DFT-r2SCAN predicts that O on C's site at the Si core of the Lomer edge dislocation in SiC (F-43m) (Burgers vector 1/2⟨110⟩, line along ⟨110⟩, glide plane (001), core structure: 5/7 ring, one defect per 12.3 Å of line) (remark: the crystal between the cell's cores is strongly sheared) has a shortest interatomic distance to O at the core in charge state +2 of 1.72 Å, a Löwdin charge on O at the dislocation core in charge state +2 of -0.79 e, a separation between the most favourable binding site and the centre of the dislocation core in charge state +2 of 1.7 Å and a Voronoi excess volume, before segregation, of its most favourable core site at charge +2 of 32.7 %.
harmonic transition-state theory on rev-vdW-DF2 predicts that the decomposition Ni(CH2CHCH2)2* → Ni(CH2CHCH2)(CH2CCH2)* + H* over Ni-terminated δ-Ni2Si(100), indexed with b < a < c (remark: this method missed its lab check on barriers) has a decadic logarithm of the forward rate coefficient in s⁻¹ at 200 °C of 3.8, a decadic logarithm of the forward rate coefficient in s⁻¹ at 300 °C of 5.4 and a decadic logarithm of the forward rate coefficient in s⁻¹ at 400 °C of 6.5.
RPBE//rev-vdW-DF2 gives SiCl3CH3 on Co/Si-terminated CoSi2(110) (remark: the same calculation in rev-vdW-DF2 missed its lab check) an adsorption energy, with more negative values meaning stronger binding of 0.26 eV and a formation energy ΔEf with respect to gaseous CH4, SiH4, HCl and H2 of -1.70 eV.
G0W0@ωB97X-D3(BJ)//ωB97X-D3(BJ) gives gaseous W(CO)4(SMe2) (name: tetracarbonyl(dimethyl sulfide)tungsten) (remark: not checked against measurements) an IE of occupied level 19, numbered from the top with degenerate levels merged of 18.2 eV, an IE of occupied level 20, numbered from the top with degenerate levels merged of 18.6 eV, an IE of occupied level 21, numbered from the top with degenerate levels merged of 20.8 eV, an IE of occupied level 22, numbered from the top with degenerate levels merged of 23.8 eV, an IE of occupied level 23, numbered from the top with degenerate levels merged of 26.2 eV and an IE of occupied level 24, numbered from the top with degenerate levels merged of 33.1 eV.
r²SCAN+rVV10//rev-vdW-DF2 gives the decomposition of SiH3N(CH3)2* to SiH2N(CH3)2* + H* over silicon-terminated tetragonal MoSi2(112) with preadsorbed fluorine (14.5 atoms/nm²) (cell cross-section 1.24 nm^2) (remark: the same calculation in rev-vdW-DF2 missed its lab check on clean surfaces' barriers; the layer has a lower arrangement that the search missed; the barrier may be too high, as the path starts above the reactants' lowest state; the surface itself rearranges; the layer rearranges into a higher form than its reference, and a lower one may exist; may include a further rebuilding of the surface) a transition-state level on the energy profile, with the gas-phase reactant as zero of 0.37 eV and a transition-state energy relative to that on the clean surface, both referenced to the gas phase of 1.27 eV.
RPBE on rescaled r²SCAN geometries predicts that a free-standing 0.62 nm thick (110) film of CoSi (P213) (12 atomic layers, both faces Si-terminated and cut 0.58 Å above the next Co/Si layer, with 3.7 H atoms/nm² adsorbed in an ordered layer on the top face) (remark: functionals differ widely on its moments) has a density of states at the Fermi energy per conductor atom of 0.520 states/(eV atom).
r²SCAN+rVV10 with HSE06 band edges predicts that interstitial Si in MgZnSe2 (P-4m2) (an ordered alloy) (remark: a lower state may be missing; the guest may have taken a host atom's site; an unsure finite-size correction; the host's gap may be too narrow) has an ε(4+/2+) − Ev of 0.76 eV and an Ec − ε(4+/2+) of 2.18 eV.
ωB97M-V/SMD//B3LYP-D4 gives TS2 of HO2⁻-mediated oxidation of the Si-Ge bond in the Si(GeH3)(OH)2-GeH3 cluster (SiGe model) in aqueous solution (1 further explicit water, etchant at 1 mol/L, multistep oxidation; at this point: Ge-O forms, Si-Ge breaks, O-O breaks and H transfer) a Wiberg bond order (WBO) of the silicon–germanium bond to the leaving group of 0.66, a q_IAO(central Si) of 1.34 e and an IAO atomic charge on the departing Ge atom of 0.10 e.